When CdHfO3 (R-3) is calculated with PBE0, the calculated Eg^dir is 5.508 eV.
We ran PET-OMat-S (machine-learned potential) on Cu3AgIn2 (P1) (remark: doubtful) and found that its bulk modulus B is 95 GPa.
When La2Au3Ag (Pmm2) is calculated with HSE, the electronic density of states near the Fermi level (within about 0.2 eV) is 0.672 states/eV per atom.
We ran EAM (force field) on Ti3Ag (Pm-3n) ((001) in-plane biaxial strain of -3%) and found that its lowest zone-centre optic mode frequency (negative when imaginary) is 60.03 1/cm.
When B2NP (R3m) ((10-10) in-plane biaxial strain of +4.5%) is calculated with TASK (remark: doubtful: the gap is so narrow that the bands may be crossed or inverted), the calculated energy band gap is 0.1 eV.
We ran r²SCAN+D3(BJ)-ATM on LaPO4 (I41/a) and found that its E_form is -3.3 eV per atom. Experiment gives LaPO4 (monoclinic, P21/c) a formation enthalpy of -1912.5 kJ/mol (298 K).
We ran r²SCAN+rVV10 on AuTlBr4 (C2/m) and found that its atomic volume is 32 Å3/atom.
We ran HSEsol on ordered PbSi1.5Ge0.5C2 (R3m) (6 GPa) and found that its electronic density of states near the Fermi level (within about 0.2 eV) is 0.085 states/eV per atom.
When TaRhNi4 (F-43m) ((001) in-plane biaxial strain of +0.75%) is calculated with GGA-PBEsol, the lowest zone-centre optic mode frequency (negative when imaginary) is 106.8 1/cm.
When InAl4P4Sb (R3m) is calculated with HISS, the calculated energy band gap is 1.2 eV.
We ran GGA-PBEsol on CaPtZnAl2 (I4mm) and found that its ρλ product along [001] is 13.63 10⁻¹⁶ Ω m².
When Rb2BaThSe4 (P2/m) is calculated with r²SCAN, the E_form is -2.0 eV per atom.
We ran r²SCAN+D3(BJ) on LiIrS2 (R-3m) and found that its atomic volume is 16 Å3/atom.
When BaBiBO4 (C2/m) is calculated with M05-2X, the calculated Eg^dir is 7.701 eV.
When ordered Mg0.5Zn0.5S0.25Te0.75 (Pmm2) (+3% [100] uniaxial strain, lateral dimensions fixed) is calculated with DFT-LDA, the strain energy per atom is 5.666 meV per atom and the uniaxial stress (tension positive) is 2.160 GPa.
We ran HSE on half-Heusler HfPdSn (1.5 GPa) and found that its calculated Eg^dir is 1.770 eV.
We ran HSE06+D3(BJ) on Li2ThBr6 (P-31m) and found that its calculated Eg^dir is 5.423 eV, its hole conductivity effective mass (directional harmonic mean) is 1.063 m₀, its isotropic shear modulus μ (Hill approximation) is 9.84 GPa, its Young's modulus (Voigt–Reuss–Hill average) is 25.00 GPa, its single-crystal elastic constant C11 is 41.25 GPa and its single-crystal elastic constant C12 is 12.70 GPa.
When Y3PdAg2 (P4/mmm) is calculated with PET-MAD-S 1.6 (machine-learned potential), the lowest zone-centre optic mode frequency (negative when imaginary) is 55.51 1/cm.
When RuRh2Pt (I-4m2) (+1% uniaxial deformation along [001]) is calculated with GGA-PBEsol, the atomic volume is 14 Å3/atom.
When Zr3NbC4 (Cmmm) is calculated with PBEsol+DMFT, the maximum PM-phase persistent d-shell moment is 0.000 μ_B, the max. instantaneous d moment is 1.639 μ_B and the mass enhancement m*/m is 1.016.
We ran rev-vdW-DF2 on SiC (Cmmm) (+6.75% shear, axes [010] and [100]) and found that its strain energy per atom is 2.632 meV per atom and its shear stress σs is 0.911 GPa.
We ran HSE on Au2Al (P-62m) and found that its atomic volume is 17 Å3/atom.
We ran GGA-PBEsol on PbCd5Te3S3 (P1) and found that its E_form is -0.5 eV per atom.
When RbLiCl2 (Cmcm) is calculated with HSE, the atomic volume is 27 Å3/atom.